DFT results

With OFR2, we obtain for a Pb-for-In substitution (Pb_In) (14-fold site) in tetragonal ZrTiPd2Cu2In2 in P-4m2 (1 in 8) (remark: doubtful: it includes the strain energy of another functional's geometry) a substitution energy of 0.70 eV.

With PBEsol, we obtain for an As-for-Ge substitution (As_Ge) in orthorhombic Ba5Ge2Bi in Fmmm (1 in 8) (remark: doubtful: it relaxed to a cell whose proportions differ from the given one's by over 8%) a substitution energy of -1.14 eV.

With PET-OMat-S (machine-learned potential), we obtain for Pb substituting for In (next to 3 As and 1 Sb) in In3GaAsSb3 in R3m (1 in 12) a substitution energy of 0.72 eV.

Calculations on a N-for-C substitution (N_C) (site 4 of 5) in monoclinic Nb4W2C5 in C2 (1 in 15) with r2SCAN+rVV10+SOC (remark: doubtful: it includes the strain energy of another functional's geometry) yield a substitution energy of -0.42 eV.

With LDA, we obtain for Se substituting for Li in Li2O in Fm-3m (1 in 16) (remark: doubtful: it includes the strain energy of another functional's geometry) a substitution energy of 5.49 eV.

With r2SCAN, we obtain for a Ca-for-Y substitution (Ca_Y) (next to 1 Ni and 6 Pt) in monoclinic Y3Pt2Ni in P21/m (1 in 12) a substitution energy of 0.77 eV.

With HSE06, we obtain for a Mn-for-Co substitution (Mn_Co) in monoclinic Ta2CoSi2 in C2/m (1 in 6) a substitution energy of 1.74 eV.

Calculations on a vanadium-for-Zr substitution (14-fold site) in orthorhombic ZrCoSi2 in Immm (1 in 8) with HSE06 yield a substitution energy of 2.27 eV.